## one Sb adatom at the triangular-microfaceted B step of the Cu(111) surface
transition-state theory on RPBE with r2SCAN+rVV10's prefactor results
remark: the same calculation in r2SCAN+rVV10 missed its lab check on barriers
step-down hop rate per path at 25 °C: 37 s⁻¹
step-down hop rate per path at 100 °C: 4800 s⁻¹
step-down hop rate per path at 250 °C: 1.2e+06 s⁻¹
step-down hop rate per path at 400 °C: 2.7e+07 s⁻¹